Compound & Symmetry & Case & Theory & Remark & Top optical phonon [cm-1] \\
\hline
SnBi4S7 & P-3m1 & -2.4% uniaxial strain along [11-20] & r²SCAN+rVV10 & without LO-TO splitting & 272 \\
Cd$_2$Mg$_2$SSe$_3$ & P3m1 & +2% (11-20) biaxial strain, out-of-plane dimension fixed & DFT (r2SCAN) & without LO-TO splitting & 338 \\
BaCaNi & P2$_1$/m & under uniaxial strain of +1% in the [100] direction & DFT (PBEsol) & without LO-TO splitting & 180 \\
MgO$_8$P$_4$ & P-1 & - & DFT (PBEsol) & without LO-TO splitting & 1063 \\
Ga$_4$N$_6$ScY & P3m1 & cell parameters taken from YGa$_4$AlN$_6$ & DFT (PBEsol) & without LO-TO splitting & 774 \\
Hg$_3$Se$_2$Te & Imm2 & - & DFT (r2SCAN) & without LO-TO splitting & 170 \\
MgAu2ZnIn & P3m1 & - & DFT (PBEsol) & without LO-TO splitting & 274 \\
Sc4Ir2Au & R-3m & - & DFT (PBEsol) & without LO-TO splitting & 273 \\